Calculated properties

Task: estimate the DFT (LDA) result for MgSb2Sn (R3m).
Answer: avg. Fermi velocity v_F 3.817 10⁵ m/s

Q: What does DFT-r2SCAN give for GePt2Si (P4/mmm) (pressurized to 4 GPa)?
A: The mean atomic volume is 15.2 Å³/atom.

Task: estimate the DFT-PBE result for Co2Cu2Ni3 (R3m) (-3% isotropic strain within the (0001) plane).
Answer: density of states within about 0.2 eV of the Fermi energy 0.947 states/eV per atom, spin polarization near the Fermi level -62.25 %, largest local spin magnetic moment μ_spin 1.739 μB, E_strain 27.82 meV/atom and avg. in-plane stress (+ = tension) -14.36 GPa

Q: What does PET-OMat-S (machine-learned potential) give for AsTe (Fm-3m) (+1% biaxial strain in the (111) plane)?
A: The mean atomic volume is 26.2 Å³/atom.